First-principles data

crystal  space group  functional  colour CIELAB (L*)  colour CIELAB (a*)  colour CIELAB (b*)  colour CIELAB (C*)
tetragonal PrNi2As2  P4/nmm, No. 129  DFT (r2SCAN)  76  -2  2  3
tetragonal ScMgIrPt  P4mm, No. 99  DFT (r2SCAN)  83  0.00  13  13
tetragonal Rh2MoGa  P4/mmm, No. 123  DFT (r2SCAN)  83  -2  4  5
tetragonal Ni9PtGe2  P4/mmm, No. 123  DFT (r2SCAN)  85  0.00  4  4
BaIrZn3  Imma  DFT (r2SCAN)  68  -5  3  6
orthorhombic Au8AlGe2  Immm, No. 71  DFT (r2SCAN)  87  -1  3  3
tetragonal Cu2IrGa  P4/mmm, No. 123  DFT (r2SCAN)  78  3  7  8
hexagonal Hf4GaC2Se  P-6m2, No. 187  DFT (r2SCAN)  74  1  6  6
tetragonal CaZn12  I4/mmm, No. 139  DFT (r2SCAN)  89  -1  -1  1
monoclinic Ti6Ir5Zn  C2/m, No. 12  DFT (r2SCAN)  78  2  3  4
tetragonal CaCoAgGe  P4/nmm, No. 129  DFT (r2SCAN)  75  3  8  8
tetragonal Ca2Pd3AuSi4  P-4m2, No. 115  DFT (r2SCAN)  79  4  13  14
PdSbSe4  C2/m  r2SCAN+rVV10  75  -4  2  5
orthorhombic TiPtSi  Pnma, No. 62  DFT (r2SCAN)  77  1  1  1
Cr3Si-type Mo3Si  -  DFT (r2SCAN)  81  0.00  -1  1
orthorhombic CaHfRu6B4  Pmmm, No. 47  DFT (r2SCAN)  73  7  1  7
tetragonal Sc3TaRh4  P4/mmm, No. 123  DFT (r2SCAN)  72  6  11  13
rhombohedral CaHf4Se8  R-3m, No. 166  r2SCAN+rVV10  64  -9  -4  10
Ba3Ag2Sn2  C2/m  DFT (r2SCAN)  74  -4  9  10
NiCu3  P2/m  DFT (r2SCAN)  85  0.00  5  5
tetragonal Mn2FeGe  P4/mmm, No. 123  DFT (r2SCAN)  80  -2  5  5
WRh2Zn  P4/mmm  DFT (r2SCAN)  80  4  -2  4
tetragonal Sc3MgCu2  P4/mmm, No. 123  DFT (r2SCAN)  78  -2  15  15
tetragonal LaRh2GeP  P4/nmm, No. 129  DFT (r2SCAN)  71  5  0.00  5
BaPd3Sb2  C2/m  DFT (r2SCAN)  70  1  3  3
tetragonal YRuRh2B  P4/mmm, No. 123  DFT (r2SCAN)  76  -1  -7  7
Ca2RhGa12  P4/mmm  DFT (r2SCAN)  82  -3  -1  3
Ba2Ag4Ga3Al  P-4m2  DFT (r2SCAN)  86  -1  7  7
tetragonal Co3NiRh4  I4/mmm, No. 139  DFT (r2SCAN)  86  1  1  1
TiRhSi  Pnma  DFT (r2SCAN)  78  1  2  2
orthorhombic Co2Ir  Cmcm, No. 63  DFT (r2SCAN)  86  -1  0.00  1
orthorhombic TiNi2Au  Pmmn, No. 59  DFT (r2SCAN)  80  3  -5  6